Calculated properties

formula	case	functional	remark	0/-1 CTL relative to the In<sub>0.5</sub>Ga<sub>0.5</sub>As VBM [eV]
As dangling bond (backed by one Al, one Ga and one In) with added F near the interface of Al2O3 on As-terminated In0.5Ga0.5As(001)	in the In<sub>0.5</sub>Ga<sub>0.5</sub>As, 1.1 Å away from interface 1 with Al<sub>2</sub>O<sub>3</sub>, top (001) face, arsenic termination	TASK	one site in one model; a lower structure may be missing; the passivant doesn't stay bonded at the defect; the defect moves or rebonds away from this site; the same calculation in HSE06 missed its lab check	0.76